Calculations on K3Tl2InO6 (C2/m, no. 12) with r2SCAN yield an E_f of -1.39 eV atom⁻¹.
Calculations on Pd3Cd2 (I4/mmm, no. 139) with r2SCAN yield an E_f of -0.39 eV atom⁻¹.
Calculations on BaRhO2 (Cmcm) with mBEEF yield a density of electronic states g(E) within roughly 0.2 eV on either side of the Fermi level of 0.444 states/eV per atom.
With PBEsol, we obtain for YTlTe2 (R-3m) (remark: doubtful) an ε(0) of 21.9.